Simulation summary

When HfIrSi in Pnma is calculated with r2SCAN, the density is 14.07 g/cm³, the energy above competing phases is -116 meV/atom, the cohesive energy is 7.21 eV/atom and the states at Fermi level is 0.58 per eV per atom.

When Rb13S2 in R-3 is calculated with r2SCAN, the volume is 82.9 Å³ per atom.

When Hf6CoIn2 in P-62m is calculated with PBEsol, the logarithmic mean energy of the phonons that couple is 9.7 meV, the London penetration depth without defects is 82 nm, the coherence length without defects is 34 nm, the spread of the superconducting gap over the Fermi surface is 53 % and the product of λ and the phonons' mean square energy is 136 meV².

We ran r2SCAN on MgPd2In in Fm-3m and found that its phonon-limited resistivity at 300 K along the best direction in r2SCAN is 6.18 μΩ cm, its ratio of the highest to the lowest resistivity by direction in r2SCAN is 1, its phonon-limited resistivity at 77 K by Ziman's formula in r2SCAN is 1.27 μΩ cm, its rise of the phonon-limited resistivity with temperature at 300 K in r2SCAN is 0.346 % per K, its Drude lifetime of the electrons at 300 K in r2SCAN is 12.4 fs and its plasma energy in r2SCAN is 8.00 eV.